Sc-Au-Bi compound ScAu6Bi in P4/mmm, constrained to the ScPd6Bi lattice by BEEF-vdW => density of states within about 0.2 eV of the Fermi level 0.564 states/eV per atom
VRh8 in I4/mmm by DFT-HSE06 (remark: doubtful: the average over energy may be far from the value at the Fermi level itself, and can even change the other way) => density of states within about 0.2 eV of the Fermi level 0.679 states/eV per atom